DFT results

K_i in amorphous InGaZnO4, EF at midgap | r²SCAN (remark: not checked against measurements; a learned potential made the glass) | most stable charge state: 1 e
borosilicate glass with 4 B per 15 Si and one extra Cu atom, EF at midgap | PBEsol on r2SCAN geometries (remark: not checked against measurements; the glass is a bond-switching model) | most stable charge state: 1 e
Ni-atom interstitial in amorphous SiCN:H film material with hydrogen concentration of 39 at.%, EF at midgap | HSE06 on r2SCAN geometries (remark: not checked against measurements; the glass is a bond-switching model) | most stable charge state: 0.00 e
interstitial K atom in phosphosilicate glass with P/Si ratio 1/8, EF at midgap | r²SCAN (remark: not checked against measurements; the glass is a bond-switching model) | most stable charge state: 1 e
Ge (space group Fd-3m), Ga on Ge's site at the 90° Shockley partial, Burgers vector 1/6⟨112⟩, line along ⟨110⟩, glide plane (111), core structure: glide set, with the double-period reconstruction, one defect per 16.1 Å of line | HSE06 on r2SCAN geometries (remark: not checked against measurements; an electronic state is unsure) | most stable charge state (at the core, Fermi level at mid-gap): -1 e | most stable charge state (in the bulk, Fermi level at mid-gap): -1 e
Na-atom interstitial in amorphous SiCN:H film material with hydrogen concentration of 39 at.%, EF at midgap | DD-PBE0 on r2SCAN geometries (remark: not checked against measurements; the glass is a bond-switching model) | most stable charge state: 1 e
AsGa (space group F-43m), S on As's site at the Ga core of the 30° Shockley partial, Burgers vector 1/6⟨112⟩, line along ⟨110⟩, glide plane (111), core structure: glide set, with its core atoms paired along the line, one defect per 16.0 Å of line | HSE06 on r2SCAN geometries (remark: not checked against measurements) | most stable charge state (at the core, Fermi level at mid-gap): 1 e | most stable charge state (in the bulk, Fermi level at mid-gap): 1 e
an extra Sn atom in amorphous InGaZnO4, Fermi level at mid-gap | r2SCAN+rVV10 on r2SCAN geometries (remark: not checked against measurements; a learned potential made the glass) | most stable charge state: 4 e
added magnesium atom in amorphous SiO2 with OH/Si = 1/6, EF at midgap | r²SCAN (remark: not checked against measurements; the glass is a bond-switching model) | most stable charge state: 2 e
Mo dissolved interstitially in amorphous silicon nitride SiN:H with 20% H, EF at midgap | HSE06 on r2SCAN geometries (remark: not checked against measurements; the glass is a bond-switching model; no lower charge was tried) | most stable charge state: 1 e
Si (space group Fd-3m), Au on Si's site at the Lomer edge dislocation, Burgers vector 1/2⟨110⟩, line along ⟨110⟩, glide plane (001), core structure: 5/7 ring, one defect per 15.4 Å of line | HSE06 on r2SCAN geometries (remark: not checked against measurements; the crystal between the cell's cores is strongly sheared) | most stable charge state (at the core, Fermi level at mid-gap): -1 e | most stable charge state (in the bulk, Fermi level at mid-gap): 0.00 e | transition level above the bulk valence band (+1/0, at the core): 0.29 eV | transition level above the bulk valence band (0/-1, at the core): 0.47 eV | transition level above the bulk valence band (-1/-2, at the core): 0.86 eV | transition level above the bulk valence band (+1/0, in the bulk): 0.26 eV
Sn dissolved interstitially in amorphous silicon nitride SiN:H with 20% H, EF at midgap | HSE06 on r2SCAN geometries (remark: not checked against measurements; the glass is a bond-switching model; no lower charge was tried; the guest binds to a flaw of the glass in some cells) | most stable charge state: 0.00 e
single Zn impurity in carbon-doped silicon oxide (SiCOH) with 25% CH2 bridging, EF at midgap | r²SCAN (remark: not checked against measurements; the glass is a bond-switching model; no lower charge was tried) | most stable charge state: 0.00 e
one excess Na atom in hydrogenated a-Si with 10% H, EF at midgap | HSE06 on r2SCAN geometries (remark: not checked against measurements; a learned potential made the glass) | most stable charge state: 1 e
an extra Al atom in borosilicate glass with four B to 15 Si, Fermi level at mid-gap | HSE06 on r2SCAN geometries (remark: not checked against measurements; the glass is a bond-switching model) | most stable charge state: 1 e
Ca dissolved interstitially in amorphous silicon nitride SiN:H with 20% H, EF at midgap | PBEsol on r2SCAN geometries (remark: not checked against measurements; the glass is a bond-switching model; no lower charge was tried; the guest binds to a flaw of the glass in some cells) | most stable charge state: 0.00 e